Computed values

Crystal  Symmetry  Theory  Theoretical smallest direct gap [eV]
Li2TiWO6  No. 83  HSE06  3.261